First-principles data

[HSE06 hybrid DFT] BiLaNa₂Se₄ in #10: calculated least direct gap = 2.47 eV, calculated band gap with spin-orbit coupling = 1.71 eV, calculated least direct gap with spin-orbit coupling = 2.00 eV